Computed values

## ZrSiO₄ in I4₁/amd, No. 141, N-vacancy pair (N_O–V_O), charge 0, spin 1/2, about Cs symmetry, nucleus: Zr with 7 O at 2.06 to 2.24 Å, 3.76 Å from the atom with the most spin
HSE06 results
remark: this charge is never the stable one; the isotropic part is numerically unsure by about 3 MHz; the isotropic part lacks core polarization
smallest-magnitude principal value of the ⁹¹Zr hyperfine tensor: -14.9 MHz
⁹¹Zr principal hyperfine coupling constant of intermediate magnitude: -18.2 MHz
largest-magnitude principal value of the ⁹¹Zr hyperfine tensor: -36.1 MHz

## monoclinic ZrO₂, F-N pair (F_O–N_O), charge -1, spin 1/2, on the O site with 4 Zr at a mean 2.21 Å and the O site with 3 Zr at a mean 2.09 Å, about C1 symmetry, nucleus: Zr with 7 O at 2.08 to 2.26 Å, 3.24 Å from the atom with the most spin
HSE06 results
remark: hardly checked against measurements for such a metal; much of the isotropic part may be the PAW potential's error; the isotropic part is numerically unsure by about 3 MHz; the orbital term is left out, and may be large; the isotropic part lacks core polarization
smallest-magnitude principal value of the ⁹¹Zr hyperfine tensor: 19.0 MHz
⁹¹Zr principal hyperfine coupling constant of intermediate magnitude: 38.0 MHz
largest-magnitude principal value of the ⁹¹Zr hyperfine tensor: 42.5 MHz